Calculated properties

At the harmonic transition-state theory on r2SCAN+rVV10//rev-vdW-DF2 level, NH3* + I* → NH2* + HI* on Si-terminated NbSi2(10-12) (remark: the same calculation in rev-vdW-DF2 missed its lab check on barriers) shows a log10 of the forward rate constant in s⁻¹ at 200 °C, per site at unit coverages of -0.2, a log10 of the forward rate constant in s⁻¹ at 300 °C, per site at unit coverages of 2.0, a log10 of the forward rate constant in s⁻¹ at 400 °C, per site at unit coverages of 3.6 and a 300 °C reverse rate constant per site at unit coverages, log10(k/s⁻¹) of 9.5. According to harmonic transition-state theory on rev-vdW-DF2, the elementary step CH3CHCHC* + * → CH2CHCHC* + H* on Rh(111) (remark: this method missed its lab check on barriers) has a log10 k_fwd (s⁻¹) at 200 °C of 8.6, a log10 k_fwd (s⁻¹) at 300 °C of 9.3, a log10 k_fwd (s⁻¹) at 400 °C of 9.8 and a 300 °C reverse rate constant per site at unit coverages, log10(k/s⁻¹) of 5.9. According to harmonic transition-state theory on optB88-vdW//rev-vdW-DF2, the formation of Al(N(CH3)2)3Cl* and Ir(CO)3* from Al(N(CH3)2)3* and IrCl(CO)3* on the Al/Ir termination of IrAl(110) (remark: the same calculation in rev-vdW-DF2 missed its lab check on barriers; a much lower path may exist) has a log10 of the forward rate constant in s⁻¹ at 200 °C, per site at unit coverages of -2.8, a log10 of the forward rate constant in s⁻¹ at 300 °C, per site at unit coverages of -0.3, a log10 of the forward rate constant in s⁻¹ at 400 °C, per site at unit coverages of 1.4 and a 300 °C reverse rate constant per site at unit coverages, log10(k/s⁻¹) of -3.3. According to harmonic transition-state theory on RPBE//rev-vdW-DF2, C6* chain cleavage to CCCC* and C2* over Ni/Si-terminated NiSi(111) (chain-C6: a chain of bare carbon atoms) (remark: the surface itself rearranges; the saddle has no imaginary mode on a rigid slab; the barrier may be too low, as DFT didn't follow the whole path) has a log10 k_fwd (s⁻¹) at 200 °C of 2.3, a log10 k_fwd (s⁻¹) at 300 °C of 4.3 and a log10 k_fwd (s⁻¹) at 400 °C of 5.7. At the harmonic transition-state theory on rev-vdW-DF2 level, the conversion of adsorbed CH2CHCH and adsorbed oxygen into adsorbed CH2CHC and adsorbed OH on Ir(111) (remark: this method missed its lab check on barriers) shows a log10 of the forward rate constant in s⁻¹ at 200 °C, per site at unit coverages of 0.6, a log10 of the forward rate constant in s⁻¹ at 300 °C, per site at unit coverages of 2.8, a log10 of the forward rate constant in s⁻¹ at 400 °C, per site at unit coverages of 4.4 and a 300 °C reverse rate constant per site at unit coverages, log10(k/s⁻¹) of 3.2. At the harmonic transition-state theory on RPBE//rev-vdW-DF2 level, the elementary step C2H4_ad → 2 CH2_ad on Si-terminated CoSi2(111) (remark: the barrier may be too low, as DFT didn't follow the whole path) shows a log10 k_fwd (s⁻¹) at 200 °C of 5.4, a log10 k_fwd (s⁻¹) at 300 °C of 6.8, a log10 k_fwd (s⁻¹) at 400 °C of 7.7, a 300 °C reverse rate constant per site at unit coverages, log10(k/s⁻¹) of 6.2 and a log10 of the reactive sticking probability at 300 °C of -9.7. According to harmonic transition-state theory on r2SCAN+rVV10//rev-vdW-DF2, OSiO* -> SiO* + O* on PtSi(011) with Si termination, in the b < a < c setting (remark: the same calculation in rev-vdW-DF2 missed its lab check on barriers) has a log10 k_fwd (s⁻¹) at 200 °C of -6.5, a log10 k_fwd (s⁻¹) at 300 °C of -3.1 and a log10 k_fwd (s⁻¹) at 400 °C of -0.7. According to harmonic transition-state theory on optB88-vdW//rev-vdW-DF2, the reaction Ti(CH3)Cl3* + SiI3* → Ti(CH3)Cl2* + SiClI3* on the Si-terminated C54-TiSi2(111) surface (remark: the same calculation in rev-vdW-DF2 missed its lab check on barriers; close to its periodic image, so may depend on the cell's size; further bonds break past the saddle) has a log10 of the forward rate constant in s⁻¹ at 200 °C, per site at unit coverages of -0.5, a log10 of the forward rate constant in s⁻¹ at 300 °C, per site at unit coverages of 1.9 and a log10 of the forward rate constant in s⁻¹ at 400 °C, per site at unit coverages of 3.6.